First-principles data

BaTi2F11 (Ima2)
functional: DFT-r2SCAN
density: 2.99 g/cc

indium bismuth telluride (In₅Bi₂Te) (Cm)
functional: r²SCAN+rVV10
density: 8.02 g/cc

ordered Y₂Ga₀.₅Al₀.₅ (C2/c)
functional: DFT-r2SCAN
density: 4.47 g/cc

Rh2CoGa (Fm-3m)
functional: DFT-r2SCAN
density: 10.6 g/cc

scandium vanadium oxide (Sc₆VO₁₂) (R3̄)
functional: DFT-r2SCAN
density: 4.06 g/cc

La12Co6Bi (Im-3)
functional: DFT-r2SCAN
density: 6.91 g/cc

barium copper arsenide (Ba₂CuAs₃) (Fmmm)
functional: r²SCAN+rVV10
density: 5.79 g/cc

Fe₃Pd intermetallic (P4/mmm)
functional: DFT-r2SCAN
remark: elastically unstable
density: 8.88 g/cc

cesium tantalum vanadium oxide (CsTaV₂O₈) (P2₁/m)
functional: DFT-r2SCAN
density: 4.39 g/cc

ScSr₂SbO₆ (I4/m)
functional: DFT-r2SCAN
density: 5.58 g/cc
experiment: ScSr2SbO6 (tetragonal): density 5.49 g/cm³

NH₄B₃H₈ (Cmcm)
functional: r²SCAN+rVV10
density: 0.84 g/cc

ordered InSe₀.₂₅S₀.₇₅ (Pmn2₁)
functional: r²SCAN+rVV10
remark: elastically unstable
density: 4.36 g/cc